crystal  system  functional  remark  highest harmonic wavenumber of H [cm-1]  Bader charge of H [e]
V_O–H complex with a single H in low-density a-InGaZnO4 (density 5.24 g/cm³)  one H–Zn bond (1.79 Å) and one H–In bond (1.94 Å), first O neighbour of H at 2.73 Å, defect in the +1 charge state  r2SCAN meta-GGA  a learned potential made the glass; this method's wavenumbers just missed their lab check  1248  -0.43